Computed values

* cubic Sc3SnO (Pm-3m, cubic): r2SCAN (remark: without LO-TO splitting) ω_max(Γ) 439 cm-1
* tetragonal HfO2 (P42/nmc, tetragonal): PBEsol (remark: without LO-TO splitting) ω_max(Γ) 663 cm-1; vs measured: HfO2 (monoclinic, P21/c): highest zone-centre phonon 774 cm⁻¹ (highest Raman-active mode, Raman spectroscopy)
* hexagonal MoN2 (P-6m2, hexagonal), -2% biaxial strain in the (0001) plane: PBEsol (remark: without LO-TO splitting) ω_max(Γ) 1116 cm-1
* monoclinic Ca3Ta2O8 (C2/m, monoclinic): PET-OMat-S+D3(BJ) (machine-learned potential) (remark: without LO-TO splitting) ω_max(Γ) 886 cm-1
* cubic SrMg2In (F-43m, cubic): HSE06 (remark: without LO-TO splitting) ω_max(Γ) 189 cm-1
* trigonal Rh2In3 (P-3m1, trigonal): PET-OMat-S (machine-learned potential) (remark: without LO-TO splitting) ω_max(Γ) 186 cm-1
* cubic VRhSb (F-43m, cubic), at 2.5 GPa: r2SCAN (remark: without LO-TO splitting) ω_max(Γ) 222 cm-1
* Xe (P63/mmc): rVV10 (remark: without LO-TO splitting) ω_max(Γ) 55 cm-1
* Sr4Zn (Pm-3m): LDA (remark: without LO-TO splitting) ω_max(Γ) 167 cm-1
* monoclinic Zr4Fe2Pd2Bi3Sb (C2, monoclinic), on the lattice of Zr4Fe2Ni2Bi3Sb: HSE06 (remark: without LO-TO splitting) ω_max(Γ) 269 cm-1
* CaCd2Zn2Te5 (R3m), +0.75% uniaxial strain along [0001]: PBEsol (remark: without LO-TO splitting) ω_max(Γ) 228 cm-1
* tetragonal Na2InGaSe4 (I-4, tetragonal), at 1 GPa: HSE06 (remark: without LO-TO splitting) ω_max(Γ) 257 cm-1
* tetragonal CuGaSe2 (P-4m2, tetragonal): r2SCAN (remark: without LO-TO splitting) ω_max(Γ) 261 cm-1; vs measured: CuGaSe2 (chalcopyrite, I-42d): highest zone-centre phonon 273 cm⁻¹ (single crystal, E mode, Raman)
* tetragonal Zr2Ge (I4/mcm, tetragonal): HISS (remark: without LO-TO splitting) ω_max(Γ) 263 cm-1
* orthorhombic HHgOF (Pnma, orthorhombic): r2SCAN (remark: without LO-TO splitting) ω_max(Γ) 3461 cm-1
* tetragonal LuIrSi3 (I4mm, tetragonal): HSE06 (remark: without LO-TO splitting) ω_max(Γ) 447 cm-1
* monoclinic NiSn (P21/m, monoclinic), on the lattice of CuSn: r2SCAN (remark: without LO-TO splitting) ω_max(Γ) 197 cm-1
* rhombohedral BaSrS2O6 (R-3, rhombohedral): PBEsol (remark: without LO-TO splitting) ω_max(Γ) 936 cm-1
* GaAl2As2Sb (Pm): PBEsol (remark: without LO-TO splitting) ω_max(Γ) 358 cm-1
* monoclinic SrCu2Sn2 (C2/m, monoclinic), +2% uniaxial strain along [001], other dimensions held: r2SCAN (remark: without LO-TO splitting) ω_max(Γ) 195 cm-1
* orthorhombic Ti2MoAl2 (Amm2, orthorhombic): PET-OMAD-S (machine-learned potential) (remark: without LO-TO splitting) ω_max(Γ) 309 cm-1
* tI16-B2CO, at 5 GPa: PBEsol (remark: without LO-TO splitting) ω_max(Γ) 1228 cm-1
* tetragonal AgAlSiS4 (I-4, tetragonal), +1% biaxial strain in the (001) plane, other dimensions held: N12 (remark: without LO-TO splitting) ω_max(Γ) 527 cm-1
* monoclinic SnCd5S2Te4 (Cm, monoclinic), on the lattice of SnGe5S2Te4: PET-OMAD-S (machine-learned potential) (remark: without LO-TO splitting) ω_max(Γ) 187 cm-1